Calculated properties

RPBE//rev-vdW-DF2 predicts that the reaction AlCpCl2* → AlCl2* + (Cp)* on Al/Rh-terminated RhAl(110) has an activation barrier from the adsorbed reactant of 0.18 eV and an energy of the transition state relative to the gas-phase reactant of -0.70 eV. RPBE//rev-vdW-DF2 predicts that the reaction RuO4* → RuO3* + O* on Ru(0001) (remark: it probably has a faster way to split; the saddle is mainly another motion than the bond's breaking; further bonds break past the saddle) has an activation barrier from the adsorbed reactant of 0.22 eV and an energy of the transition state relative to the gas-phase reactant of -2.63 eV. rev-vdW-DF2 predicts that the Cl-transfer step from adsorbed BHCl to the Ir(111) surface, BHCl* → BH* + Cl* (remark: this method missed its lab check) has an activation barrier from the adsorbed reactant of 0.10 eV. r2SCAN+rVV10//rev-vdW-DF2 predicts that the surface reaction SiH2(ads) → SiH(ads) + H(ads) on Co/Si-terminated CoSi(100) with 12.8 Si adatoms per nm² (A = 1.17 nm²) (remark: the same calculation in rev-vdW-DF2 missed its lab check on clean surfaces' barriers; the surface itself rearranges; the slab's lower magnetic state isn't used) has an activation barrier from the adsorbed reactant of 1.11 eV and an energy of the transition state less that on the clean surface, both relative to the gas of 1.69 eV. optB88-vdW//rev-vdW-DF2 predicts that decomposition of adsorbed CHNC to adsorbed CH and adsorbed CN on the Mo(111) surface (remark: the same calculation in rev-vdW-DF2 missed its lab check) has an activation barrier from the adsorbed reactant of 0.70 eV. r2SCAN+rVV10//rev-vdW-DF2 gives CH2CH* → CH2C* + H* on the Si-terminated NbSi2(10-12) surface (remark: the same calculation in rev-vdW-DF2 missed its lab check; the barrier may be far too high, as the path may not begin at the reactant's lowest pose) an activation barrier from the adsorbed reactant of 0.93 eV. r2SCAN+rVV10//rev-vdW-DF2 predicts that the reaction Ir(cyclo[C(CHCH3)CHCHCHCH])* → Ir* + cyclo[C(CHCH3)CHCHCHCH]* on Al/Ir-terminated IrAl(110) (remark: the same calculation in rev-vdW-DF2 missed its lab check; a much lower path may exist) has an activation barrier from the adsorbed reactant of 1.61 eV. RPBE//rev-vdW-DF2 predicts that decomposition of adsorbed W(CH3)6 to adsorbed W(CH3)5 and adsorbed CH3 on the W(110) surface (remark: the reactant is unbound in this method, so this means little) has an activation barrier from the adsorbed reactant of 0.17 eV. r2SCAN+rVV10//rev-vdW-DF2 gives the reaction CH3NCH2* → CH3NCH* + H* on Co(0001) (remark: the same calculation in rev-vdW-DF2 missed its lab check) an activation barrier from the adsorbed reactant of 0.26 eV and an energy of the transition state relative to the gas-phase reactant of -1.42 eV. rev-vdW-DF2 gives CH3C(ads) → CH3(ads) + C(ads) on Al-terminated Al3Ti(110) (remark: this method missed its lab check) an activation barrier from the adsorbed reactant of 1.78 eV. optB88-vdW//rev-vdW-DF2 gives the dissociation of CH2CHC* into CHCHC* and H* on N-terminated ε-TaN(10-11) (remark: the same calculation in rev-vdW-DF2 missed its lab check) an activation barrier from the adsorbed reactant of 1.19 eV. rev-vdW-DF2 gives the MoSi2(10-11) surface reaction SiF3CH3* → SiF2CH3* + F* (hexagonal crystal structure, Si-terminated slab) (remark: this method missed its lab check) an activation barrier from the adsorbed reactant of 1.14 eV and an energy of the transition state relative to the gas-phase reactant of 0.82 eV.